{"compound": "triclinic HgSe2·2NH3", "space_group": "P-1, no. 2", "method": "r2SCAN+rVV10", "volume per atom [Å³ per atom]": 13.2}